Relaxed structures from a DFT study of a Si vacancy near the interface of HfO2 on Si(001)

They can include metastable forms and reference structures, such as a clean host or a free molecule. Learned potentials proposed many of the starting structures, and made any amorphous part.

A periodic cell (H4Hf39O90Si103), relaxed in r2SCAN:
236
Lattice="10.8885 0 0 0 10.8885 0 -0.3885 -0.5417 31.6355" pbc="T T T"
O 1.216 4.158 0.359
Si 2.388 3.011 0.538
Si 5.467 10.447 0.453
Si 7.48 3.088 0.738
Si 10.86 5.178 0.669
Si 2.224 8.334 0.714
Si 5.822 4.912 0.893
Si 1.296 1.209 1.681
Si 6.772 1.074 1.83
Si 9.336 3.947 1.942
Si 3.948 4.012 1.949
Si 3.919 9.418 1.913
Si 0.984 6.859 1.986
Si 6.769 6.645 2.143
Si 10.749 2.488 3.139
Si 2.638 0.004 3.225
Si 5.354 2.539 3.249
Si 8.256 10.601 3.236
Si 2.533 5.45 3.258
Si 5.295 8.077 3.291
Si 10.518 8.329 3.313
Si 8.211 5.374 3.422
Si 1.208 3.956 4.516
Si 9.425 1.216 4.605
Si 6.693 3.983 4.6
Si 3.92 6.732 4.645
Si 6.715 9.439 4.591
Si 1.218 9.526 4.577
Si 3.968 1.291 4.655
Si 9.461 6.814 4.744
Si 8.056 2.618 5.948
Si 5.351 -0.078 5.963
Si 10.781 -0.061 6.014
Si 2.58 2.672 5.954
Si 5.303 5.347 5.962
Si -0.061 5.351 5.965
Si 2.563 8.123 5.955
Si 8.007 8.103 6.032
Si 1.237 1.32 7.335
Si 6.693 1.281 7.339
Si 3.941 4.012 7.34
Si 9.413 4.011 7.291
Si 1.257 6.73 7.346
Si 6.649 6.727 7.334
Si 3.956 9.462 7.303
Si 9.397 9.464 7.36
Si 8.05 5.378 8.643
Si 2.605 -0.054 8.653
Si 8.04 -0.067 8.723
Si 5.315 2.646 8.688
Si 10.764 2.679 8.68
Si 2.61 5.384 8.724
Si 5.29 8.094 8.678
Si 10.753 8.085 8.695
Si 3.93 1.288 10.042
Si 9.409 1.327 10.043
Si 6.694 4.046 10.004
Si 9.386 6.718 10.048
Si 1.252 9.472 10.008
Si 1.22 4.021 10.069
Si 3.971 6.749 10.076
Si 6.638 9.453 10.052
Si 5.264 -0.068 11.409
Si -0.088 -0.035 11.359
Si 2.581 2.647 11.42
Si 8.054 2.721 11.37
Si -0.134 5.385 11.433
Si 5.346 5.37 11.403
Si 2.595 8.129 11.391
Si 7.982 8.056 11.387
Si 6.613 1.405 12.646
Si 9.389 9.474 12.602
Si 3.97 4.013 12.743
Si 1.267 6.757 12.745
Si 1.229 1.298 12.816
Si 9.394 4.037 12.815
Si 6.656 6.705 12.831
Si 3.91 9.463 12.815
Si 8.022 0.027 13.82
Si -0.168 8.138 13.98
Si 5.302 2.678 14.149
Si 2.674 5.4 14.101
Si 2.571 -0.052 14.219
Si -0.096 2.702 14.181
Si 8.026 5.35 14.225
Si 5.249 8.066 14.16
Si 6.709 9.585 15.158
Si 9.267 1.304 15.313
Si 9.49 6.757 15.421
Si 1.333 4.084 15.513
Si 1.142 9.409 15.462
Si 3.987 1.296 15.579
Si 6.62 4.01 15.622
Si 3.94 6.711 15.647
Si 8.131 8.33 16.441
Si 10.333 10.583 16.581
Si 0.356 5.853 16.715
Si 2.002 7.599 16.676
Si 5.582 -0.017 16.752
Si 7.714 2.285 16.797
Si 2.922 2.96 16.887
Si 5.156 5.195 17.103
O 9.188 9.471 17.209
O 6.669 1.099 17.333
O 6.971 7.617 17.29
O 4.045 4.007 17.581
O 10.56 0.43 18.036
H 8.418 2.831 17.984
O 5.023 9.889 17.954
H 2.176 8.011 18.085
O -0.01 5.403 18.218
O 2.332 2.346 18.279
O 5.73 5.763 18.526
Hf 5.975 8.008 18.995
O 7.704 8.981 19.348
Hf 9.185 10.262 19.333
Hf 0.971 1.419 19.452
O 1.681 10.329 19.526
O 3.922 7.941 19.551
Hf 3.688 10.042 19.702
O 10.55 2.859 19.771
O 8.556 6.155 19.796
O 8.048 0.95 19.885
O 4.305 1.113 19.879
O 5.953 3.051 20.011
Hf 10.094 4.876 19.956
Hf 3.901 3.217 20.141
O 10.111 8.769 20.285
O 2.462 4.602 20.428
Hf 6.825 4.986 20.425
O 5.513 9.807 20.616
O 8.485 3.796 20.651
O 6.509 7.151 20.721
O 10.468 0.406 20.777
Hf 6.208 1.009 20.759
O 2.06 2.01 21.048
O 4.799 5.106 21.016
Hf 3.334 6.684 21.111
Hf 8.374 7.873 21.148
Hf 9.196 2.037 21.389
O 0.343 5.321 21.51
O 1.524 7.685 21.536
Hf 0.859 9.619 21.458
O 2.958 10.099 21.625
O 7.754 9.867 21.798
O 7.296 1.982 22.203
O 4.016 2.935 22.181
Hf 1.657 3.861 22.245
O 4.434 7.721 22.306
O 9.139 6.371 22.378
O -0.238 2.893 22.545
O 6.889 4.938 22.479
O 5.212 0.523 22.626
Hf 3.172 0.912 22.729
Hf 5.73 9.177 22.703
O 10.244 8.764 22.845
O 2.992 5.516 22.867
Hf 0.164 6.802 22.964
Hf 4.965 4.589 23.144
O 1.078 -0.14 23.203
O 7.418 7.98 23.211
O 9.235 0.835 23.39
O 2.042 2.342 23.667
Hf 8.671 9.802 23.681
O 0.849 5.082 24.045
Hf 7.849 6.023 23.983
Hf 6.817 1.501 24.128
Hf 0.218 1.562 24.081
O 1.627 7.796 24.305
O 6.779 10.394 24.259
O 5.821 3.227 24.388
O 3.241 -0.091 24.538
O 5.729 6.02 24.454
O 4.936 8.758 24.704
O 9.923 6.663 24.807
O 3.636 4.345 24.938
Hf 2.57 6.07 24.921
O 8.519 4.438 25.258
Hf 1.613 9.634 25.268
O 0.315 2.912 25.587
O 5.255 1.288 25.694
O 8.839 9.643 25.688
O 0.612 0.427 25.757
O 8.018 1.566 25.785
Hf 10.527 4.837 25.774
O 7.639 7.092 25.77
Hf 5.658 7.34 25.953
Hf 4.619 10.321 25.995
Hf 4.453 3.078 26.146
O 3.682 6.879 26.423
Hf 9.378 7.782 26.528
O 1.437 5.714 26.55
O 0.299 8.732 26.669
O 2.943 9.554 26.785
Hf 7.811 3.31 26.941
O 5.879 4.119 27.043
O 6.187 9.269 26.999
Hf 7.987 -0.121 27.313
Hf 0.443 1.806 27.385
O 2.805 2.794 27.371
O 9.791 3.404 27.409
O 9.915 6.018 27.499
O 9.779 0.534 27.925
O 6.057 6.756 27.894
O 4.411 0.393 28.115
O 7.119 1.695 28.061
Hf 2.478 6.753 28.127
O 8.885 8.89 28.182
O 1.375 0.228 28.4
Hf -0.077 9.67 28.599
O 7.852 4.371 28.767
O 3.807 5.371 28.8
O 1.608 8.441 28.922
O 0.67 3.024 29.034
Hf 10.256 4.676 29.012
Hf 5.965 5.032 28.989
Hf 6.229 8.488 29.012
O 4.258 8.394 29.064
Hf 3.024 10.032 29.079
Hf 2.67 3.66 29.172
O 1.319 5.409 29.177
O 6.97 10.387 29.178
Hf 5.681 1.196 29.367
O 5.014 3.129 29.424
O 7.094 6.879 30.137
O 10.511 9.738 30.579
O 4.762 -0.117 30.739
O 2.735 2.395 30.737
H 7.422 2.291 30.914
O 9.803 5.076 30.903
O 2.224 10.303 30.895
O 5.416 5.451 31.163
H 2.484 7.115 31.189
O 5.826 8.491 31.459
Si 6.36 6.889 31.576
Si 0.853 9.824 31.627

A periodic cell (H4Hf39O90Si103, charge -2), relaxed in r2SCAN:
236
Lattice="10.8885 0 0 0 10.8885 0 -0.3885 -0.5417 31.6355" pbc="T T T"
O 1.149 9.072 0.086
O 1.173 4.104 0.301
Si 8.039 8.854 0.435
Si 10.666 9.962 0.435
Si 5.355 10.745 0.413
Si 2.336 2.967 0.562
Si 10.867 5.164 0.702
Si 2.329 8.095 0.668
Si 7.406 3.173 0.77
Si 5.911 5.088 0.77
Si 1.035 1.103 1.627
Si 6.93 6.974 1.846
Si 3.893 9.456 1.79
Si 6.526 1.307 1.883
Si 9.291 3.987 1.938
Si 3.969 4.098 1.892
Si 1.095 6.726 2.058
Si 8.015 10.614 2.913
Si 2.51 -0.037 3.122
Si 10.681 2.505 3.132
Si 10.58 8.336 3.055
Si 5.308 8.11 3.154
Si 5.207 2.67 3.271
Si 2.567 5.38 3.274
Si 8.084 5.501 3.29
Si 9.263 1.145 4.421
Si 1.152 3.952 4.509
Si 6.652 4.059 4.547
Si 1.177 9.444 4.501
Si 6.628 9.534 4.488
Si 3.84 1.293 4.569
Si 3.941 6.766 4.562
Si 9.458 6.883 4.564
Si 8.016 2.619 5.833
Si 5.255 -0.057 5.887
Si 10.689 -0.082 5.855
Si 2.502 2.654 5.927
Si 5.281 5.392 5.925
Si 10.742 5.4 5.874
Si 2.557 8.128 5.89
Si 7.975 8.154 5.874
Si 6.627 1.311 7.243
Si 9.36 4.018 7.203
Si 1.133 1.288 7.25
Si 3.895 4.025 7.273
Si 1.216 6.739 7.265
Si 6.646 6.781 7.251
Si 3.908 9.476 7.259
Si 9.342 9.474 7.266
Si 2.529 -0.055 8.592
Si 7.985 -0.047 8.631
Si 5.272 2.664 8.626
Si 10.703 2.683 8.606
Si 8.013 5.394 8.569
Si 5.268 8.118 8.618
Si 10.71 8.101 8.615
Si 2.559 5.392 8.658
Si 6.654 4.062 9.946
Si 3.878 1.295 9.974
Si 9.355 1.333 9.979
Si 1.176 4.018 10.005
Si 9.356 6.725 9.983
Si 3.938 6.757 10.009
Si 1.198 9.474 9.964
Si 6.608 9.472 9.996
Si -0.14 -0.027 11.314
Si 8.014 2.731 11.321
Si 2.561 8.13 11.341
Si 7.954 8.065 11.333
Si 5.225 -0.055 11.354
Si 2.541 2.653 11.369
Si 5.306 5.379 11.357
Si 10.721 5.389 11.379
Si 6.58 1.408 12.609
Si 9.352 9.474 12.572
Si 3.934 4.013 12.705
Si 1.24 6.752 12.707
Si 1.192 1.304 12.773
Si 9.363 4.041 12.774
Si 6.628 6.711 12.786
Si 3.882 9.467 12.768
Si 7.986 0.026 13.798
Si 10.692 8.134 13.948
Si 5.272 2.68 14.119
Si 2.645 5.396 14.081
Si 5.223 8.069 14.126
Si 2.544 -0.047 14.178
Si -0.125 2.71 14.153
Si 8 5.356 14.193
Si 6.684 9.577 15.15
Si 9.244 1.302 15.292
Si 9.472 6.753 15.408
Si 1.122 9.406 15.425
Si 1.311 4.077 15.51
Si 3.964 1.289 15.556
Si 6.595 4.011 15.599
Si 3.926 6.707 15.626
Si 8.122 8.334 16.435
Si 10.335 10.594 16.562
Si 5.556 -0.026 16.748
Si 0.341 5.852 16.72
Si 1.99 7.604 16.654
Si 7.687 2.281 16.775
Si 2.914 2.95 16.884
Si 5.144 5.194 17.104
O 9.186 9.478 17.207
O 6.643 1.096 17.325
O 6.994 7.644 17.343
O 4.03 4.008 17.564
O 10.598 0.421 18.027
H 8.387 2.826 17.966
O 5.011 9.887 17.973
H 2.182 8.032 18.058
O -0.011 5.414 18.238
O 2.338 2.308 18.272
O 5.728 5.753 18.535
Hf 5.977 8.004 19.038
Hf 9.234 10.237 19.316
O 7.717 8.995 19.413
Hf 1.005 1.406 19.475
O 3.913 7.898 19.597
O 1.683 10.303 19.558
Hf 3.689 10.013 19.723
O 10.582 2.848 19.796
O 8.097 0.91 19.887
O 4.35 1.074 19.938
O 8.592 6.158 19.864
Hf 10.129 4.869 19.992
O 5.988 3.028 20.056
Hf 3.958 3.181 20.253
O 10.115 8.755 20.326
O 2.494 4.573 20.509
Hf 6.84 4.965 20.465
O 5.495 9.732 20.64
O 8.52 3.789 20.685
O 6.524 7.13 20.741
O 10.494 0.386 20.79
Hf 6.265 0.888 20.792
O 2.102 1.985 21.08
O 4.827 5.074 21.079
Hf 3.354 6.635 21.169
Hf 8.38 7.864 21.187
Hf 9.226 2.015 21.403
Hf 0.871 9.599 21.502
O 0.359 5.299 21.567
O 1.538 7.665 21.603
O 2.966 10.083 21.651
O 7.63 9.928 21.891
O 7.325 1.943 22.195
O 4.055 2.903 22.276
Hf 1.678 3.835 22.318
O 9.156 6.387 22.437
O 4.443 7.686 22.355
O 6.916 4.992 22.509
O -0.209 2.846 22.573
O 5.246 0.485 22.657
Hf 3.197 0.878 22.779
Hf 5.704 9.146 22.797
O 10.216 8.77 22.879
O 3.052 5.455 22.968
Hf 0.18 6.788 23.034
O 7.428 7.995 23.249
O 1.099 -0.195 23.259
Hf 5.043 4.565 23.266
O 9.251 0.792 23.397
O 2.049 2.289 23.707
Hf 8.639 9.785 23.729
Hf 7.852 6.044 24.048
Hf 0.222 1.507 24.123
Hf 6.799 1.52 24.116
O 0.881 5.062 24.087
O 6.058 3.296 24.393
O 1.665 7.75 24.375
O 6.698 10.383 24.438
O 3.312 -0.228 24.515
O 5.741 6.036 24.552
O 4.981 8.628 24.791
O 9.949 6.681 24.856
Hf 2.646 6.01 24.999
O 3.693 4.251 25.142
O 8.565 4.457 25.229
Hf 1.675 9.589 25.326
O 5.131 1.388 25.595
O 0.271 2.884 25.576
O 8.901 9.651 25.704
O 0.733 0.418 25.818
O 8.024 1.548 25.761
Hf 10.533 4.829 25.807
O 7.666 7.087 25.857
Hf 4.789 10.32 25.941
Hf 5.7 7.312 26.163
Hf 4.372 3.004 26.495
O 3.686 6.858 26.533
O 1.43 5.692 26.577
Hf 9.43 7.804 26.599
O 0.372 8.714 26.757
O 3.069 9.531 26.817
Hf 7.798 3.326 26.865
O 5.936 4.22 26.914
O 6.25 9.256 27.054
Hf 8.019 -0.106 27.318
Hf 0.478 1.839 27.413
O 2.5 2.721 27.401
O 9.778 3.408 27.374
O 9.899 6.021 27.528
O 9.821 0.522 27.909
O 4.497 0.381 27.955
O 7.079 1.738 27.995
Hf 2.358 6.7 28.177
O 6.17 6.786 28.181
O 8.881 8.935 28.198
O 1.427 0.246 28.601
O 7.838 4.357 28.747
O 3.686 5.31 28.734
O 4.737 2.985 28.796
Hf -0.065 9.737 28.758
Hf 5.862 4.931 28.911
Hf 3.161 9.967 28.885
O 1.675 8.495 29.023
O 0.513 3.001 29.126
Hf 10.08 4.652 29.06
O 6.963 -0.377 29.186
Hf 2.487 3.644 29.224
O 1.198 5.394 29.199
Hf 5.653 1.208 29.317
O 4.41 8.477 29.254
Hf 6.44 8.537 29.288
O 10.115 10.043 30.544
O 4.392 -0.002 30.613
O 7.707 7.623 30.552
O 2.736 2.403 30.753
O 5.448 4.923 30.82
H 7.181 2.315 30.896
O 9.791 5.105 30.947
H 2.623 6.863 31.164
O 6.164 9.166 31.505

A periodic cell (H4Hf39O90Si103, charge -2), relaxed in r2SCAN:
236
Lattice="10.8885 0 0 0 10.8885 0 -0.3885 -0.5417 31.6355" pbc="T T T"
Si 7.697 8.196 0.078
O 1.261 4.175 0.291
Si 5.336 10.564 0.351
Si 2.42 3.027 0.527
O 0.719 9.271 0.647
Si 7.458 3.055 0.668
Si 5.819 4.836 0.73
Si 0.009 5.162 0.714
Si 10.623 10.593 0.671
Si 2.026 8.275 0.802
Si 6.739 1.083 1.711
Si 1.238 1.288 1.703
Si 6.742 6.682 1.806
Si 3.851 9.409 1.802
Si 9.319 3.924 1.89
Si 4.017 3.95 1.953
Si 1.042 6.692 2.148
Si 8.606 10.514 2.619
Si 5.32 8.03 3.112
Si 5.357 2.449 3.198
Si 10.784 2.573 3.166
Si 2.564 10.826 3.17
Si 2.632 5.351 3.282
Si 8.084 5.394 3.253
Si 10.495 8.206 3.288
Si 6.893 9.421 4.261
Si 9.432 1.098 4.39
Si 6.707 3.921 4.507
Si 1.213 9.395 4.533
Si 3.974 1.183 4.583
Si 1.264 3.93 4.551
Si 4 6.718 4.577
Si 9.445 6.673 4.67
Si 8.09 2.511 5.799
Si 5.454 10.691 5.774
Si 2.619 2.574 5.919
Si -0.071 5.281 5.942
Si 5.344 5.293 5.89
Si 2.613 8.066 5.9
Si 8.014 8.06 5.872
Si 10.772 10.763 5.892
Si 6.707 1.209 7.213
Si 9.423 3.894 7.216
Si 6.684 6.693 7.242
Si 4.037 9.402 7.203
Si 1.235 1.23 7.261
Si 3.965 3.962 7.275
Si 1.266 6.686 7.283
Si 9.391 9.405 7.252
Si 2.643 -0.128 8.56
Si 8.046 -0.125 8.633
Si 5.345 2.581 8.599
Si 10.777 2.595 8.626
Si 8.073 5.313 8.552
Si 5.319 8.032 8.616
Si 10.758 8.046 8.618
Si 2.614 5.327 8.659
Si 6.709 3.991 9.933
Si 1.272 9.42 9.939
Si 3.946 1.234 9.965
Si 9.413 1.256 9.986
Si 1.228 3.961 10.011
Si 3.981 6.694 10.015
Si 9.401 6.66 9.973
Si 6.656 9.401 9.993
Si -0.075 -0.094 11.309
Si 8.065 2.668 11.316
Si 5.354 5.312 11.347
Si 8 7.999 11.329
Si 2.603 8.075 11.34
Si 5.276 -0.116 11.354
Si 2.597 2.59 11.361
Si -0.124 5.335 11.38
Si 6.621 1.358 12.609
Si 9.398 9.418 12.562
Si 3.973 3.962 12.701
Si 1.27 6.712 12.707
Si 1.237 1.252 12.77
Si 9.398 3.992 12.773
Si 6.663 6.657 12.781
Si 3.916 9.419 12.77
Si 8.023 -0.031 13.79
Si -0.165 8.095 13.957
Si 5.307 2.638 14.121
Si -0.09 2.66 14.143
Si 2.673 5.351 14.068
Si 5.256 8.02 14.121
Si 2.576 -0.093 14.189
Si 8.028 5.31 14.195
Si 6.701 9.542 15.151
Si 9.271 1.259 15.279
Si 9.481 6.728 15.407
Si 1.137 9.378 15.447
Si 1.325 4.05 15.496
Si 3.983 1.265 15.561
Si 6.612 3.982 15.608
Si 3.94 6.668 15.613
Si 8.131 8.309 16.452
Si 10.336 10.565 16.587
Si 5.571 -0.046 16.748
Si 0.344 5.824 16.71
Si 2.005 7.563 16.65
Si 7.717 2.25 16.761
Si 2.912 2.93 16.878
Si 5.144 5.172 17.111
O 9.186 9.454 17.225
O 6.678 1.061 17.312
O 6.994 7.625 17.352
O 4.028 3.984 17.57
H 8.429 2.785 17.948
O 10.556 0.426 18.042
O 5.006 9.889 17.978
H 2.209 7.968 18.059
O -0.035 5.407 18.224
O 2.288 2.311 18.252
O 5.696 5.76 18.539
Hf 5.949 8.021 19.027
Hf 9.173 10.283 19.341
O 7.667 9.028 19.408
Hf 0.958 1.441 19.481
O 3.89 7.95 19.6
O 1.651 10.343 19.573
Hf 3.662 10.063 19.744
O 10.534 2.88 19.796
O 8.036 0.963 19.915
O 4.305 1.13 19.922
O 8.555 6.194 19.877
Hf 10.085 4.903 19.984
O 5.945 3.07 20.086
Hf 3.906 3.235 20.253
O 10.066 8.806 20.343
O 2.445 4.625 20.494
Hf 6.805 5.006 20.498
O 8.476 3.824 20.687
O 6.484 7.168 20.746
O 5.465 9.809 20.661
O 10.445 0.433 20.803
Hf 6.206 0.981 20.824
O 2.053 2.043 21.077
O 4.781 5.123 21.087
Hf 3.312 6.695 21.175
Hf 8.331 7.92 21.209
Hf 9.172 2.058 21.424
Hf 0.826 9.654 21.516
O 0.304 5.362 21.557
O 1.495 7.72 21.599
O 2.924 10.142 21.67
O 7.64 9.96 21.884
O 7.277 2.002 22.25
O 4.003 2.954 22.272
Hf 1.618 3.901 22.308
O 4.408 7.746 22.345
O 6.875 4.989 22.539
O 9.103 6.437 22.457
O -0.269 2.914 22.573
O 5.177 0.547 22.676
Hf 3.136 0.947 22.796
Hf 5.669 9.224 22.777
O 10.181 8.826 22.899
O 2.987 5.515 22.959
Hf 0.131 6.852 23.035
O 1.037 -0.117 23.267
Hf 4.969 4.611 23.269
O 7.376 8.045 23.255
O 9.201 0.858 23.443
O 1.99 2.38 23.706
Hf 8.595 9.842 23.76
Hf 0.168 1.597 24.14
O 0.814 5.132 24.091
Hf 7.826 6.084 24.068
Hf 6.784 1.586 24.197
O 1.592 7.834 24.361
O 6.692 10.461 24.394
O 5.893 3.323 24.47
O 5.713 6.099 24.499
O 3.204 -0.073 24.574
O 4.885 8.785 24.727
O 9.908 6.751 24.882
Hf 2.562 6.092 25.004
O 3.66 4.386 25.148
O 8.511 4.522 25.31
Hf 1.553 9.67 25.326
O 0.207 2.976 25.584
O 5.161 1.417 25.726
O 0.644 0.515 25.837
O 7.98 1.631 25.846
Hf 10.502 4.925 25.84
O 7.629 7.194 25.825
O 8.808 9.728 25.758
Hf 5.638 7.411 26.02
Hf 4.642 10.402 25.982
Hf 4.429 3.141 26.476
O 3.629 7.003 26.461
O 1.402 5.784 26.608
Hf 9.385 7.883 26.631
O 0.285 8.833 26.749
O 2.916 9.623 26.839
Hf 7.805 3.394 27.003
O 5.985 4.311 27.018
O 6.12 9.315 27.038
Hf 7.951 -0.052 27.388
Hf 0.457 1.945 27.422
O 2.496 2.8 27.352
O 9.807 3.515 27.449
O 9.88 6.117 27.575
O 4.411 0.354 28.021
O 9.749 0.62 27.959
O 6.02 6.872 27.952
O 7.058 1.773 28.113
Hf 2.462 6.845 28.208
O 8.856 8.998 28.277
O 1.331 0.342 28.64
O 4.682 2.966 28.721
O 3.758 5.387 28.659
O 7.858 4.425 28.84
Hf -0.206 9.848 28.874
Hf 2.972 10.067 28.899
Hf 5.973 5.159 29.038
O 4.054 8.318 29.046
O 0.597 3.097 29.141
Hf 10.227 4.765 29.097
Hf 6.055 8.518 29.141
O 1.471 8.613 29.101
O 6.813 -0.428 29.196
Hf 2.606 3.704 29.186
O 1.298 5.498 29.227
Hf 5.574 1.236 29.352
O 6.859 6.902 30.229
O 4.307 -0.158 30.592
O 2.794 2.4 30.717
O 10.055 10.305 30.695
H 7.312 2.289 30.802
O 5.165 4.654 30.803
O 9.839 5.181 30.98
H 2.059 7.216 31.112
O 5.913 8.815 31.343

A periodic cell (H4Hf39O90Si103, charge -1, net moment 1 μB), relaxed in r2SCAN:
236
Lattice="10.8885 0 0 0 10.8885 0 -0.3885 -0.5417 31.6355" pbc="T T T"
O 1.224 4.134 0.245
Si 7.874 8.551 0.234
Si 5.344 10.67 0.396
Si 2.359 2.97 0.564
Si 9.924 10.114 0.611
Si 7.443 3.142 0.717
Si 5.892 5.01 0.725
Si 10.873 5.124 0.669
Si 1.784 8.434 0.941
O 0.142 8.995 1.493
Si 1.031 1.218 1.586
Si 6.632 1.234 1.832
Si 6.809 6.909 1.798
Si 3.752 9.538 1.788
Si 4.044 4.011 1.875
Si 9.297 3.99 1.924
Si 1.251 6.527 2.058
Si 8.26 10.724 2.938
Si 2.516 0.143 3.124
Si 10.757 2.599 3.138
Si 0.012 8.174 3.148
Si 5.266 8.176 3.101
Si 5.313 2.616 3.248
Si 8.069 5.524 3.229
Si 2.747 5.314 3.31
Si 6.697 9.597 4.391
Si 9.341 1.287 4.48
Si 1.204 4.015 4.524
Si 6.675 4.093 4.529
Si 9.403 6.92 4.526
Si 1.248 9.599 4.531
Si 3.899 1.354 4.599
Si 3.987 6.831 4.572
Si 10.785 5.486 5.843
Si 7.973 8.224 5.85
Si 5.323 -0.018 5.857
Si 10.708 -0.002 5.893
Si 2.547 2.713 5.945
Si 8.045 2.708 5.858
Si 5.318 5.439 5.919
Si 2.584 8.187 5.891
Si 6.662 1.36 7.24
Si 9.403 4.101 7.198
Si 6.683 6.824 7.244
Si 3.964 9.53 7.242
Si 1.187 1.342 7.27
Si 3.928 4.086 7.282
Si 1.232 6.81 7.264
Si 9.355 9.523 7.26
Si 2.578 -0.014 8.593
Si 8.009 0.001 8.633
Si 5.3 2.707 8.623
Si 10.738 2.742 8.601
Si 8.049 5.451 8.575
Si 5.296 8.156 8.61
Si 10.723 8.156 8.618
Si 2.578 5.449 8.653
Si 6.683 4.106 9.94
Si 3.909 1.342 9.979
Si 9.383 1.383 9.971
Si 1.203 4.069 10.006
Si 3.96 6.804 10.006
Si 9.38 6.777 9.994
Si 1.227 9.521 9.958
Si 6.63 9.516 9.993
Si -0.115 0.019 11.307
Si 8.034 2.769 11.318
Si 5.325 5.416 11.35
Si 7.969 8.11 11.336
Si 2.578 8.17 11.34
Si 5.246 -0.018 11.356
Si 2.562 2.695 11.369
Si 10.741 5.429 11.383
Si 6.601 1.444 12.609
Si 9.373 9.517 12.567
Si 3.956 4.049 12.705
Si 1.26 6.787 12.709
Si 1.209 1.343 12.773
Si 9.381 4.075 12.773
Si 6.642 6.747 12.784
Si 3.896 9.504 12.768
Si 8.001 0.058 13.799
Si 10.704 8.165 13.943
Si 5.284 2.707 14.12
Si 2.661 5.424 14.083
Si 5.232 8.098 14.124
Si 2.554 -0.016 14.178
Si -0.114 2.74 14.155
Si 8.009 5.384 14.189
Si 6.692 9.605 15.145
Si 9.254 1.33 15.297
Si 9.482 6.78 15.4
Si 1.131 9.433 15.423
Si 1.323 4.103 15.51
Si 3.972 1.313 15.558
Si 6.607 4.034 15.597
Si 3.936 6.735 15.628
Si 8.12 8.351 16.427
Si 10.335 -0.279 16.56
Si 0.348 5.876 16.717
Si 1.996 7.63 16.652
Si 5.558 -0.011 16.75
Si 7.69 2.3 16.78
Si 2.917 2.967 16.892
Si 5.151 5.21 17.1
O 9.186 9.492 17.201
O 6.644 1.115 17.323
O 6.989 7.658 17.329
O 4.036 4.026 17.564
O 10.595 0.427 18.028
H 8.385 2.843 17.975
O 5.008 9.897 17.969
H 2.185 8.064 18.055
O -0.011 5.423 18.229
O 2.353 2.325 18.289
O 5.74 5.76 18.531
Hf 5.978 7.998 19.035
Hf 9.232 10.227 19.314
O 7.72 8.98 19.413
Hf 1.002 1.394 19.47
O 3.909 7.884 19.59
O 1.674 10.291 19.557
Hf 3.678 9.995 19.719
O 10.582 2.838 19.796
O 8.083 0.891 19.884
O 4.329 1.058 19.939
O 8.585 6.148 19.86
O 5.973 3.009 20.046
Hf 10.122 4.858 19.974
Hf 3.939 3.164 20.228
O 10.114 8.743 20.322
O 2.476 4.552 20.499
Hf 6.831 4.955 20.451
O 5.49 9.723 20.632
O 8.509 3.773 20.658
O 6.519 7.124 20.744
O 10.485 0.376 20.791
Hf 6.248 0.888 20.783
O 2.082 1.963 21.085
O 4.813 5.053 21.06
Hf 3.339 6.613 21.155
Hf 8.38 7.85 21.187
Hf 9.213 2.006 21.39
Hf 0.856 9.58 21.502
O 0.342 5.275 21.56
O 1.523 7.645 21.602
O 2.951 10.069 21.653
O 7.628 9.895 21.898
O 7.317 1.927 22.185
O 4.038 2.877 22.258
Hf 1.657 3.805 22.303
O 4.428 7.663 22.337
O 9.141 6.357 22.435
O 6.906 4.962 22.492
O -0.233 2.818 22.582
O 5.239 0.466 22.66
Hf 3.191 0.865 22.774
Hf 5.699 9.118 22.769
O 10.19 8.737 22.874
O 3.036 5.423 22.954
Hf 0.163 6.762 23.027
Hf 5.032 4.52 23.238
O 1.065 -0.235 23.279
O 7.413 7.962 23.256
O 9.211 0.771 23.426
O 2.028 2.263 23.705
Hf 8.621 9.751 23.74
Hf 7.844 6.005 24.037
Hf 0.202 1.48 24.128
Hf 6.815 1.485 24.11
O 0.859 5.026 24.08
O 6.051 3.253 24.359
O 1.633 7.72 24.379
O 6.679 10.351 24.444
O 3.273 -0.228 24.53
O 5.726 5.993 24.52
O 4.945 8.615 24.754
O 9.935 6.646 24.858
Hf 2.619 5.966 24.974
O 3.68 4.215 25.137
O 8.55 4.416 25.238
Hf 1.636 9.563 25.322
O 5.135 1.363 25.609
O 0.256 2.843 25.593
O 8.877 9.618 25.726
O 0.681 0.38 25.841
O 8.013 1.501 25.794
Hf 10.521 4.789 25.803
O 7.647 7.054 25.847
Hf 4.768 10.296 25.913
Hf 5.666 7.272 26.091
Hf 4.34 2.965 26.492
O 3.656 6.841 26.488
O 1.419 5.641 26.572
Hf 9.411 7.767 26.595
O 0.349 8.686 26.787
O 3.036 9.509 26.812
Hf 7.792 3.278 26.872
O 5.928 4.146 26.909
O 6.198 9.196 27.054
Hf 8.021 -0.148 27.352
Hf 0.443 1.79 27.434
O 2.473 2.65 27.417
O 9.768 3.368 27.393
O 9.894 5.983 27.527
O 4.482 0.329 27.954
O 9.798 0.465 28.014
O 7.099 1.69 28.043
Hf 2.362 6.665 28.143
O 6.071 6.722 28.085
O 8.879 8.882 28.22
O 1.375 0.174 28.667
O 3.671 5.251 28.68
O 4.728 2.934 28.788
O 7.826 4.334 28.751
Hf -0.104 9.624 28.827
Hf 3.103 9.944 28.849
Hf 5.852 4.889 28.888
O 1.636 8.436 29.029
O 0.5 2.973 29.14
Hf 10.082 4.635 29.056
O 6.923 -0.464 29.192
Hf 2.476 3.604 29.225
O 1.205 5.372 29.209
O 4.282 8.367 29.22
Hf 6.28 8.467 29.173
Hf 5.639 1.16 29.308
O 7.466 7.353 30.368
O 4.406 -0.077 30.601
O 10.239 9.556 30.731
O 2.756 2.36 30.755
O 5.363 4.861 30.791
H 7.271 2.302 30.856
O 9.801 5.141 30.95
H 1.294 7.914 31.115
O 6.09 9.011 31.507
